Computed values

PtPd3 (space group Cmmm)
functional: DFT (LDA)
computed band gap: 0.0 eV

V2Re2C3 (space group C2/m)
functional: DFT-PBEsol
computed band gap: 0.0 eV

MgV2O5 (space group Cmcm), +1.12% shear strain between [001] and [100]
functional: DFT-HSE06
computed band gap: 3.5 eV

PbGe3O8 (space group C2/m, No. 12)
functional: HSE06@PBE
computed band gap: 2.1 eV

C18H16N2O4 (space group P-1), -3% biaxial strain in the (100) plane, other dimensions held
functional: PBEsol0
computed band gap: 4.1 eV

MoAs (molybdenum monoarsenide) (space group P63/mmc, No. 194)
functional: HSE12s+SOC
computed band gap: 0.0 eV

SNF (space group P-421c, No. 114), under an applied pressure of 3 GPa
functional: r2SCANh
computed band gap: 4.4 eV

Ba2BiO3F (space group P4/nmm, No. 129)
functional: PBE0
computed band gap: 2.6 eV

BaSrRu2O6 (space group Imm2), +0.75% uniaxial strain along [001]
functional: DFT-HSE06
computed band gap: 0.0 eV

Pt4HgCu5 (space group P4/mmm, No. 123)
functional: MN12-SX
computed band gap: 0.0 eV

bcc iron (space group Im-3m, No. 229), -2.4% strain applied along the [111] axis
functional: TPSS
computed band gap: 0.0 eV
experiment: unstrained Fe (Im-3m): band gap = 0 eV (a metal, no gap)

PtCd7 (space group Fm-3m, No. 225)
functional: optB88-vdW
computed band gap: 0.0 eV

Co5Cu2Ag7 (space group P4/mmm, No. 123)
functional: DFT (LDA)
computed band gap: 0.0 eV

C3H5N9 (space group P-1, No. 2)
functional: PBE0
computed band gap: 5.3 eV

LaLuCu2O6 (space group R32), at 8 GPa
functional: sX-LDA
computed band gap: 0.0 eV

Nb6MoMn (space group Pmmm)
functional: DFT-PBEsol
computed band gap: 0.0 eV

EuNi (space group Cmcm, No. 63), in the EuPd lattice
functional: DFT-r2SCAN
computed band gap: 0.0 eV

C10H10Br4 (space group P21/c, No. 14), under an applied pressure of 6 GPa
functional: HISS
computed band gap: 3.8 eV

Mn2CoGe (space group P4/mmm), +3% biaxial strain in the (001) plane
functional: DFT (LDA)
computed band gap: 0.0 eV

XA-type Fe2CoSi
functional: optPBE-vdW
computed band gap: 0.0 eV

Ba2OsBiO6 (space group R-3, No. 148)
functional: DFT-r2SCAN
computed band gap: 1.1 eV

CoPdB2 (space group Pmc21, No. 26)
functional: DFT-PBEsol
computed band gap: 0.0 eV

CO2 (carbon dioxide) (space group P42/mnm, No. 136)
functional: TPSS
computed band gap: 0.5 eV

Hf5Ru3 (space group P4/mmm)
functional: DFT-HSE06
computed band gap: 0.0 eV